We ran TM on NiCo2Ge3 (P4/mmm) and found that its DOS within ~0.2 eV of EF is 0.483 states/eV per atom, its spin polarization near the Fermi level is -22.79 % and its maximum local spin moment is 0.814 Bohr magnetons.

We ran HSE06 on ZrAu4 (I4/m) (+2% biaxial strain in the (001) plane, other dimensions held) and found that its DOS within ~0.2 eV of EF is 0.254 states/eV per atom, its energy difference ΔE with respect to the unstrained lattice is 12.93 meV/atom and its mean in-plane stress σ∥ (positive = tensile) is 5.510 GPa.

When ZrPtSe2Te2 (P-3m1) is calculated with LDA (VWN), the DOS within ~0.2 eV of EF is 0.319 states/eV per atom.

We ran r2SCAN on VFe2Pt2 (C2/m) (+1% uniaxial strain along [010]) (remark: doubtful) and found that its DOS within ~0.2 eV of EF is 0.669 states/eV per atom, its spin polarization near the Fermi level is -22.70 % and its maximum local spin moment is 3.007 Bohr magnetons.

When Pd2Zr2La (I4/mmm) is calculated with LDA, the DOS within ~0.2 eV of EF is 0.817 states/eV per atom.

When 1T-tantalum(IV) sulfide (P-3m1) is calculated with LDA, the DOS within ~0.2 eV of EF is 0.525 states/eV per atom and the Fermi velocity averaged over the Fermi surface is 5.106 10⁵ m/s.

When Co6BPb2 (P-62m) is calculated with MVS, the DOS within ~0.2 eV of EF is 1.262 states/eV per atom, the spin polarization near the Fermi level is -80.81 % and the maximum local spin moment is 1.503 Bohr magnetons.

We ran TM on PdAgSb4 (P4/mmm) and found that its DOS within ~0.2 eV of EF is 0.399 states/eV per atom.

When In2GaP2As (I4mm) is calculated with PBEsol, the DOS within ~0.2 eV of EF is 0.515 states/eV per atom.

We ran r2SCAN on MoMn2N (R3m) (-2% biaxial strain in the (11-20) plane) and found that its DOS within ~0.2 eV of EF is 0.723 states/eV per atom, its Fermi velocity averaged over the Fermi surface is 2.457 10⁵ m/s, its spin polarization near the Fermi level is -37.45 % and its maximum local spin moment is 2.702 Bohr magnetons.

We ran r2SCAN on FeB-type MnB (Pnma) (-0.75% biaxial strain in the (010) plane) and found that its DOS within ~0.2 eV of EF is 0.212 states/eV per atom, its spin polarization near the Fermi level is -18.14 %, its maximum local spin moment is 2.250 Bohr magnetons, its energy difference ΔE with respect to the unstrained lattice is 1.614 meV/atom and its mean in-plane stress σ∥ (positive = tensile) is -4.032 GPa.

We ran HSE12 on Rh2MnMg (Fm-3m) (remark: not the ground state) and found that its DOS within ~0.2 eV of EF is 0.372 states/eV per atom, its spin polarization near the Fermi level is 13.57 % and its maximum local spin moment is 4.297 Bohr magnetons.